Calculated properties

Q: What does a mean-field microkinetic model on RPBE//rev-vdW-DF2 (worse than guessing on published processes) give for thermal ALD of Mo on Mo(321) from Mo(CO)6, then NH3 (doses: 10 Pa for 2 s then 100 Pa for 10 s, with 5 s purges) (remark: this model missed its lab check; every site acts as a step edge in the model; the model has no sink for the precursor's carbon, so any that stays limits growth; saturation is unsure, as dense layers rebuild the surface; unlimited, CVD-like growth from an endless supply of gas, with solid C favoured; the precursor alone deposits more if its residues can form a compound; not yet steady)?
A: The net Mo gain per ALD cycle at a substrate temperature of 100 °C is 76 atoms/nm².

Q: What does a mean-field microkinetic model on rev-vdW-DF2 (worse than guessing on published processes) give for Mo(PF₃)₆/SiHCl₃/H₂ thermal ALD of MoSi₂ on Mo/Si-terminated tetragonal MoSi₂(110) (doses: 10 Pa for 2 s then 100 Pa for 10 s then 100 Pa for 10 s, with 5 s purges) (remark: this model missed its lab check; some by-products' volatility is assumed; no growth of MoSi2; that may be false, as this functional puts deposition too far uphill)?
A: The net Mo gain per ALD cycle at a substrate temperature of 100 °C is 0.00 atoms/nm², the net Si gain per ALD cycle at a substrate temperature of 100 °C is 0.00 atoms/nm², the net Mo gain per ALD cycle at a substrate temperature of 200 °C is 0.00 atoms/nm², the net Si gain per ALD cycle at a substrate temperature of 200 °C is 0.00 atoms/nm², the net Mo gain per ALD cycle at a substrate temperature of 300 °C is 0.00 atoms/nm² and the net Si gain per ALD cycle at a substrate temperature of 300 °C is 0.00 atoms/nm².